| crystal | space group | functional | result |
|---|---|---|---|
| FeO(SO4) | C2/c | r²SCAN+U | magnetic moment per atom 0.00 Bohr magnetons per atom |
| tetragonal Ag2Zn2Sn | P4/mbm | r2SCAN | calculated Eg 0.00 eV |
| K2TlCrBr6 | P21/c | r²SCAN+U+rVV10 shifted to the HSE06 gap | long-wavelength index of refraction 1.99; high-frequency dielectric constant ε∞ 3.96; real refractive index (589 nm) 2.15; long-wavelength Δn 0.031; double refraction for 589 nm light 0.054; direct optical absorption onset E_onset at 1 μm⁻¹ 2.61 eV |
| orthorhombic ZrGaSb | Fdd2 | r2SCAN | Fermi-level density of states 0.31 per eV per atom |
| LaRhIr2 | R-3m | r2SCAN | reflectivity (450 nm) 60 %; reflectivity (550 nm) 65 %; reflectivity (633 nm) 66 %; reflectivity (650 nm) 65 % |
| tetragonal RhPd4Cu5 | P4/mmm | r2SCAN | average Rh Bader charge -0.17 e; average Pd Bader charge -0.26 e; average Cu Bader charge 0.25 e |
| tetragonal Ca5Pd2Au | I4/mcm | r2SCAN | number of electrons in occupied 4d states per Pd atom 9.7; occupied Pd 4d band center relative to the Fermi level -3.01 eV; number of electrons in occupied 5d states per Au atom 9.9; occupied Au 5d band center relative to the Fermi level -4.56 eV |
| Ti2GaAl5 | Pbam | r2SCAN | number of electrons in occupied 3d states per Ti atom 3.2; occupied Ti 3d band center relative to the Fermi level -2.18 eV; number of electrons in occupied 4s states per Ga atom 1.0; occupied Ga 4s band center relative to the Fermi level -7.39 eV; number of electrons in occupied 4p states per Ga atom 2.3; occupied Ga 4p band center relative to the Fermi level -4.32 eV |
| monoclinic C10H14CrN2NaO8 | C2/c | r²SCAN+rVV10 | valence-band effective DOS at 300 K 1.4e+21 per cm³; ΔE to next VB (same spin) 0.00 eV; energy separation between the spin-up and spin-down valence-band maxima 0.92 eV |
| La2MnSb4 | P-4m2 | r²SCAN+rVV10 | abs(CQ) for Mn 12.6 MHz; position of the highest-frequency peak in the manganese NQR spectrum 3.79 MHz |
| hexagonal K2RhO3 | P63/mcm | r2SCAN | mean K Bader volume 16.8 Å3; mean Rh Bader volume 12.3 Å3; mean O Bader volume 13.6 Å3 |
| monoclinic LaZnFeTiO6 | Pc | r²SCAN+U | ratio of bulk to shear moduli (K/G) 2.44; longitudinal sound velocity 6.18 km/s; shear wave velocity 3.18 km/s; Debye velocity 3.56 km/s; Debye temperature 462 K; minimum lattice thermal conductivity 1.3 W/(m·K) |
| BaMnPdAs2 | I-4m2 | r2SCAN | number of electrons in occupied 5p states per Ba atom 6.0; occupied Ba 5p band center relative to the Fermi level -13.80 eV; number of electrons in occupied 3d states per Mn atom 5.5; occupied Mn 3d band center relative to the Fermi level -3.17 eV; number of electrons in occupied 4d states per Pd atom 9.3; occupied Pd 4d band center relative to the Fermi level -3.28 eV |
| cubic Sm3Cu3Sb4 | I-43d | r²SCAN shifted to the HSE06 gap | direct absorption coefficient at 589 nm 60 per μm; theoretical maximum power conversion efficiency of a 0.5 μm thick solar cell from direct absorption 13.0 % |
| tetragonal Ca2Ag5Ga2 | P4/mmm | r2SCAN | Drude plasma energy ħΩ_p 5.82 eV; RMS Fermi velocity 7.77 ×10⁵ m/s; λ × ρ0 12.0 ×10⁻¹⁶ Ω m²; smallest principal plasma frequency 4.66 eV; plasma frequency along the direction where it is highest 6.33 eV; ρλ along the most favorable axis 10.4 ×10⁻¹⁶ Ω m² |
| monoclinic Na3SmTm2O6 | C2/m | r2SCAN | formation enthalpy -3.06 eV atom⁻¹ |